crystal  case  theory  remark  log10 of an upper bound on the total one-step unimolecular decomposition rate in s⁻¹ at 100 °C  log10 of an upper bound on the total one-step unimolecular decomposition rate in s⁻¹ at 200 °C  log10 of an upper bound on the total one-step unimolecular decomposition rate in s⁻¹ at 300 °C  log10 of an upper bound on the total one-step unimolecular decomposition rate in s⁻¹ at 400 °C  minimum possible temperature for the overall single-step unimolecular decomposition rate to reach 0.01 s⁻¹ [°C]
gaseous cyclo[CH2CH2CHCHCHCHCHCH]  10 Pa mixed with 100 Pa of N2  unimolecular rate theory on ωB97M-V//PBE0-D3(BJ)  this method missed its lab check on main-group rates; faster routes may be missing  -17.1  -9.9  -5.3  -2.0  400